First-principles data

At the HSE06+D3 level, Br2ICl (C2/m) (+3% biaxial strain in the (001) plane) shows a calculated band gap of 2.26 eV.
According to SevenNet-0 (machine-learned potential), NbGaO$_4$ (F$\bar{4}$3m) has a longitudinal speed of sound in a polycrystal of 6.490 km/s, a transverse speed of sound in a polycrystal of 2.511 km/s and an elastic Debye temperature of 286.1 K.